Calculations on V_O defect in the interface region of GeO2 on Ge(001) (2-coordinated site (all Ge) in amorphous GeO2, 1.5 Å away from interface 1) with r²SCAN (remark: one site in one model; shallow levels aren't counted) yield a single stable charge state over the full range of E_F in the Ge gap of 0.00 e.

Calculations on gaseous WCp(CO)2(NO) (name: dicarbonyl(cyclopentadienyl)(nitrosyl)tungsten) with ωB97X-D3(BJ) yield a charge on the W atom from Hirshfeld population analysis (HPA) of 0.21 e, a cyclopentadienyl Hirshfeld charge q(Cp) of 0.09 e, a net charge on each carbonyl ligand from Hirshfeld population analysis of -0.05 e and a Hirshfeld charge on the nitrosyl ligand of -0.19 e.

Calculations on SiH2I2 on clean α-Al2O3(0001) (molecularly adsorbed at 0.73 per nm²) with ωB97M-V//r²SCAN+rVV10 (remark: not checked against measurements; at best metastable, as a reacted form is lower in r2SCAN+rVV10) yield an adsorption energy, defined as E(adsorbate/surface) − E(surface) − E(free adsorbate) of -1.30 eV.

Calculations on gaseous AlMe2(Me-amd) (name: (N,N'-dimethylacetamidinato)dimethylaluminium) with ωB97M-V without VV10//ωB97X-D3(BJ) yield a permanent dipole moment of 4.07 D.

With r²SCAN on HSE06 geometries, we obtain for S_O in bixbyite diindium trioxide (charge +1, spin 1/2, about C1 symmetry, nucleus: In with 5 O at 2.09 to 2.22 Å and 1 S at 2.81 Å, 2.81 Å from the atom with the most spin) (remark: this charge is never the stable one) a ¹¹⁵In nuclear quadrupole coupling constant of -122 MHz and a ∫(ρ↑ − ρ↓) dV over the atom's Voronoi cell of 0.017 electrons.

With ωB97M-V//r²SCAN+rVV10, we obtain for SiBr4 on H-terminated Si0.5Ge0.5(100)-(2×1), with one H per dimer atom (molecularly adsorbed at 0.82 per nm²) (remark: not checked against measurements; one random arrangement of the alloy) an adsorption energy, defined as E(adsorbate/surface) − E(surface) − E(free adsorbate) of -0.51 eV.

With transition-state theory on r²SCAN+rVV10, we obtain for the reaction AsH2* → AsH* + H* (decomposition of an adsorbed fragment; the group's H moves to a surface As atom that is three or more bonds from its site, and its As atom bonds to a surface Ga atom that is two bonds from its site) at a threefold atom at the trench's edge and the dimer atom that it bears (Ga-AsH2 and As-H) on otherwise clean GaAs(001) with the β2(2×4) reconstruction (slab model with a 2.55 nm² lateral cell) (remark: this method missed its lab check on barriers) a log₁₀ of the first-order rate constant for barrier crossing at 400 °C, in s⁻¹ of 2.8, a log₁₀ of the first-order rate constant for barrier crossing at 550 °C, in s⁻¹ of 4.6 and a log₁₀ of the first-order rate constant for barrier crossing at 700 °C, in s⁻¹ of 5.8.

Calculations on gaseous NiF(dmamp) (name: (1-dimethylamino-2-methyl-2-propoxo)fluoronickel) with ωB97M-V without VV10//ωB97X-D3(BJ) (remark: not checked against measurements) yield a mean electronic polarisability at zero frequency of 16.2 Å³.

With GGA-PBEsol, we obtain for Cl substituting for Al at the coincidence interface of NiAl(110) with O-terminated α-quartz SiO2(0001) (one solute atom per 1.74 nm², matched at 15:8 surface cells, rotated by 30°, SiO2 strained by 2.9% and 0.8%) (remark: not checked against measurements; an idealized interface, with no sites tried inside the SiO2; the partner has distorted; a lower, rearranged form isn't counted; the solute relaxes over 1 Å off that site) a lowest segregation energy, referenced to a substitutional site in bulk NiAl (negative values favour segregation) of -3.44 eV.

Calculations on the reaction Al* + 3 F* + 3 SiCl4(g) → AlCl3(g) + 3 SiFCl3(g) at the added Al atom (originally bonded to 5 F) on AlF3/α-AlF3(01-12) with one AlF3 unit added (periodic surface cell, 1.92 nm² in area) with rev-vdW-DF2//r²SCAN+rVV10 (remark: r2SCAN+rVV10 missed its lab check on which materials etch) yield an overall reaction energy per removed atom of 2.13 eV.

With rev-vdW-DF2//r²SCAN+rVV10, we obtain for the etch step *Ti + *OH + HF(g) + H2O(g) → *Ti-F + H2O(g) + H2O(g) (HF turning OH into H2O, with H2O as the proton's relay) on hydroxylated anatase-phase TiO2(001) at a terminal OH density of 4.7 nm⁻² (periodic surface cell, 1.28 nm² in area) (remark: not checked against measurements) a total co-adsorption energy of the two molecules in the initial state, negative for binding of -1.46 eV.

Calculations on an interstitial Cu impurity in hydrogenated silicon nitride dielectric (amorphous SiN:H, [H] = 20 at.%) (energetically preferred site of each cell, arithmetic mean over cells) with PBEsol on r²SCAN geometries (remark: not checked against measurements; the glass is a bond-switching model; the guest binds to a flaw of the glass in some cells) yield a transition level ε(+/−) measured from the VBM of 2.00 eV.

With CCSD(T)//ωB97X-D3(BJ), we obtain for the gas-phase reaction MoCl5 + Si(OSiH3)3 → MoCl4 + SiCl(OSiH3)3 (second reactant: a molecular model of an E′ centre, which is a threefold Si with an unpaired electron; surface modeled: silica) (remark: not checked against measurements) a molar reaction enthalpy Δ_rH at T = 298 K of -322.4 kJ mol⁻¹.

With harmonic transition-state theory on optB88-vdW//rev-vdW-DF2, we obtain for the reaction Ti(NH3)CpCl2* → TiCpCl2* + NH3* on N/Ti-terminated TiN(100) (remark: the same calculation in rev-vdW-DF2 missed its lab check on barriers) a decadic logarithm of the forward rate coefficient in s⁻¹ at 200 °C of 12.5, a decadic logarithm of the forward rate coefficient in s⁻¹ at 300 °C of 12.6, a decadic logarithm of the forward rate coefficient in s⁻¹ at 400 °C of 12.6 and a log10 of the reverse reaction rate per site in s⁻¹ at unit coverages and 300 °C of 4.3.

With r²SCAN, we obtain for a free-standing 1.78 nm thick (110) film of molybdenum (Mo) (space group #229) (8 atomic layers thick, top surface covered by an ordered fluorine overlayer at 7.1 atoms nm⁻²) (remark: this method missed its lab check on elements' work functions) a work function Φ averaged over both faces of 4.91 eV.

Calculations on the gas-phase dissociative electron attachment e⁻ + SiEt2Cl2 → SiEt2Cl + Cl⁻ with r²SCAN-D4//ωB97X-D3(BJ) (remark: not checked against measurements) yield a thermochemical threshold at 0 K of 1.27 eV.

With DD-PBE0 on r²SCAN geometries, we obtain for an Tl atom dissolved interstitially in amorphous SiO2 (energetically preferred site of each cell, arithmetic mean over cells) (remark: not checked against measurements; a learned potential made the glass) a transition level ε(+/0) measured from the VBM of 7.85 eV.

With HSE06-D3//r²SCAN+rVV10, we obtain for tBuNH2 adsorbed on amorphous HfO2 with 6.7 OH per nm² (coverage 0.84 per nm², intact) (remark: not checked against measurements; one small patch, and a learned potential made the glass) an adsorption energy, defined as E(adsorbate/surface) − E(surface) − E(free adsorbate) of -1.44 eV.

With HSE06 at r²SCAN's lattice, we obtain for C_O in monoclinic gallium sesquioxide (charge -1, at a 3-fold site of O, Cs symmetry, local vibrational mode: the 2nd highest of 2) (remark: its lab check passed, but had no case like this) a ν_harm of 861 cm⁻¹.

Calculations on an O atom (neighbours Ga at 1.81 Å (which has 3 O), Ga at 1.86 Å (4 O), In at 2.23 Å (6 O); 3.09 Å from the defect) at an O vacancy (charge +1; the missing O was bonded to 2 In and 2 Ga; nearest metals Ga at 1.9 Å, In at 2.0 Å, In at 2.6 Å, Ga at 2.7 Å and Zn at 3.0 Å) in a-InGaZnO (In:Ga:Zn = 2:3:1) with LAK on r²SCAN geometries (remark: a learned potential made the glass; this form is never the stable one in HSE06) yield a s-channel spin population in the atom's projector augmented-wave sphere of 0.006 electrons and a spin-up minus spin-down p occupancy of the atom's PAW sphere of 0.085 electrons.

Calculations on Au_Ta in tantalum heminitride (Ta2N) (space group #162) with RPBE on r²SCAN geometries (remark: not checked against measurements) yield a solution energy of Au relative to bulk Au and bulk Ta of 3.20 eV.

Calculations on gaseous GaEt3 (name: triethylgallium (TEGa)) with ωB97M-V//ωB97X-D3(BJ) yield a positive-ion energy change on relaxing from the neutral's geometry of -0.90 eV.

Calculations on a Zr atom (bonded to 1 H at 1.99 Å and 7 O at 2.07 to 2.44 Å; bonded to the added H; 3.6 Å into the orthorhombic Hf0.5Zr0.5O2 from the interface) at interstitial H (charge -1; 3.4 Å into the orthorhombic Hf0.5Zr0.5O2 from the interface) in a stack of orthorhombic Hf0.5Zr0.5O2(100)/amorphous SiO2 stack with HSE06 (remark: one small model of the interface; the alloy is an ordered stand-in) yield an IAO-derived net atomic charge q(Zr) in the ground state of 1.50 e.

Calculations on the initial uptake of bis(ethylcyclopentadienyl)ruthenium after the inhibitor thiophene (100 Pa; a layer with a one-molecule gap in each cell wherever it stays) on bare TiN(100) compared with a-Si3N4 terminated by 4.3 NH2 and 4.3 NH groups per nm² (precursor pressure of 10 Pa) with transition-state theory on rev-vdW-DF2//r²SCAN+rVV10 (no better than guessing on published processes) (remark: this method missed its lab check on sticking probabilities; first steps on ideal surfaces, not a film's selectivity; one patch of a glass that a learned potential made; the limits are for a further step that takes 1 s or no time; the slab has a lower form; this approach missed its lab check on selectivity) yield a lower bound on log₁₀(r_TiN(100)/r_Si3N4) at 150 °C of 14.8, a lower bound on log₁₀(r_TiN(100)/r_Si3N4) at 250 °C of 12.1, a lower bound on log₁₀(r_TiN(100)/r_Si3N4) at 350 °C of 10.2, an upper limit of the common logarithm of the ratio of the uptake rate on the (100) surface of TiN to that on Si3N4 at 150 °C of 18.7, an upper limit of the common logarithm of the ratio of the uptake rate on the (100) surface of TiN to that on Si3N4 at 250 °C of 15.2 and an upper limit of the common logarithm of the ratio of the uptake rate on the (100) surface of TiN to that on Si3N4 at 350 °C of 12.9.

Calculations on the gas-phase reaction Rh(CO)3(NO) → Rh(CO)2(NO) + CO with a collision-limit estimate on PBE0-D3(BJ) (remark: not checked against measurements) yield a log10 of the upper-bound first-order rate constant (s⁻¹) in the high-pressure limit at 200 °C of 7.4, a log10 of the upper-bound first-order rate constant (s⁻¹) in the high-pressure limit at 300 °C of 9.3 and a log10 of the upper-bound first-order rate constant (s⁻¹) in the high-pressure limit at 400 °C of 10.7.

Calculations on an In atom (bonded to 4 O and 1 H; to 5 O without the defect; 2.06 Å from the defect) at an O vacancy holding one H (charge +1; as H on metal; the missing O was bonded to 1 In, 1 Ga and 2 Zn; nearest metals Zn at 1.8 Å, In at 2.2 Å, Zn at 2.3 Å, Zn at 3.0 Å and Ga at 3.1 Å) in amorphous InGaZnO4 (cooled at 3 K/ps) with HSE06 on r²SCAN geometries (remark: such values missed their lab check, which had only other elements; a learned potential made the glass) yield a nuclear quadrupole interaction constant C_Q(¹¹⁵In) of -215 MHz.

With HSE06 on r²SCAN geometries, we obtain for an O atom (bonded to 1 In and 3 Zn; 3.24 Å from the defect) at interstitial H (charge -1; as a hydroxyl; nearest metals Zn at 2.2 Å, Zn at 2.4 Å, In at 2.6 Å, In at 2.6 Å and In at 2.7 Å) in amorphous In-Zn oxide (In:Zn = 1:1) (remark: such values missed their lab check; a learned potential made the glass; metals trap two of the electrons, and in HSE06 such forms are almost never as stable as charge +1; includes a lasting rearrangement of the glass) a ¹⁷O NMR quadrupolar coupling parameter C_Q of 2.47 MHz.

Calculations on the surface reaction CH3CHCH2_ads → CH2CHCH2_ads + H_ads on NiAl(110), Al/Ni termination with RPBE//rev-vdW-DF2 yield an E_TS relative to the gas-phase reactant of 1.49 eV.

Calculations on a Si dangling bond (backed by two Si and one O) near the interface of SiO2 on Si0.75Ge0.25(001) strained to Si (0.7 Å into the Si0.75Ge0.25 from interface 2, total charge 0, reaction: Si-H → H in one of that atom's back bonds) with RPBE (remark: one path at one site in one model; the end is hardly a minimum; the same calculation in HSE06 missed its lab check) yield a reverse energy barrier of 0.00 eV and an energy of reaction (final minus initial state) of 1.71 eV.

Calculations on single Ir atom on freestanding pristine monolayer 1T-PtSe2 with r²SCAN+rVV10 (remark: this method missed its lab check; may not be converged) yield a relative energy of the permeation transition state (reference: isolated atom) of -2.78 eV and a formation energy of the pass-through transition state, referenced to bulk Ir of 4.81 eV.

Calculations on the dissociation of isolated PdCl⁻ to the Pd⁻ + Cl limit with ωB97M-V//ωB97X-D3(BJ) (remark: not checked against measurements) yield a dissociation energy D_0 of 4.52 eV.

Calculations on the gas-phase dissociative ionization e⁻ + SeCl(OEt) → Se(OEt)⁺ + Cl + 2 e⁻ with ωB97M-V//ωB97X-D3(BJ) (remark: not checked against measurements) yield a thermochemical threshold at 0 K of 11.20 eV.